formula, symmetry, case, theory, computed band gap [eV]
BeLiSb, P6₃mc, -, HSE06 hybrid DFT, 1.29
LaRuIrGa2, I-4m2, -, DFT (PBEsol), 0.00
TiCdN₂, R3̄m, -, HSE06 hybrid DFT, 1.79
ordered Cs₁.₅Na₀.₅Mo₀.₅W₀.₅O₄, P3m1, -1% biaxial strain in the (0001) plane, HSE06 hybrid DFT, 6.20